At the GGA-PBEsol level, Co4SiGe3 in Cm, No. 8 shows a shortest distance between two atoms of 2.300 Å.

According to GGA-PBEsol, Ta3Ge4Si2 in C2, No. 5 has a shortest distance between two atoms of 2.547 Å.

At the GGA-PBEsol level, Ta3Ge5Si in C2, No. 5 shows a shortest distance between two atoms of 2.604 Å.

According to GGA-PBE, PbMg in C2/m, No. 12 has a shortest distance between two atoms of 3.191 Å.

According to GGA-PBEsol, HfZrO4 in P21 has a shortest distance between two atoms of 2.041 Å.

According to GGA-PBE, Sb4Se3Te3 in C2/m, No. 12 has a shortest distance between two atoms of 2.781 Å.

At the GGA-PBE level, Sc3Y2N5 in C2/m, No. 12 shows a shortest distance between two atoms of 2.203 Å.

At the GGA-PBEsol level, Mo5Ti in P2/m, No. 10 shows a shortest distance between two atoms of 2.670 Å.

At the GGA-PBE level, ScB2N3 in C2/m, No. 12 shows a shortest distance between two atoms of 1.438 Å.

According to GGA-PBE, Cr3Te4 in C2/m has a shortest distance between two atoms of 2.715 Å.

According to DFT-LDA, a (010) slab of BiSb3S2Te4 in Cm, No. 8 (6.3 Å thin film) has a shortest distance between two atoms of 2.402 Å.

At the GGA-PBE level, LaAsO3 in P21/m, No. 11 shows a shortest distance between two atoms of 1.803 Å.